Computed values

compound & symmetry & system & method & remark & computed band gap E$_g$ [eV] & experiment \\
\hline
SrAs$_2$S$_6$ & P$\bar{3}$1m & - & HSE06 & - & 1.16 & - \\
BN & Fmm2 & - & M06-SX & - & 5.02 & BN (phase not stated): band gap 6.0 eV (indirect) \\
Mn$_2$Fe$_3$Pd (0 1 0) & C2/m & 3.5 Å thick film & PBEsol+DMFT & - & 0.00 & - \\
GeSc$_2$Te$_4$ & I$\bar{4}$ & - & B3PW91 & - & 1.39 & - \\
BaPtAuBiSb (0 1 0) & P2$_1$/m & 9.6 Å thick film & r²SCAN & - & 0.00 & - \\
TiV4Cr & C2/m & - & HSE06 & - & 0.00 & - \\
V$_7$Fe$_6$ (10$\bar{1}$1) & R$\bar{3}$m & 11.9 Å thick film & r²SCAN & doubtful & 0.00 & - \\
W2AlInO8 & P-3m1 & - & LDA & - & 3.02 & - \\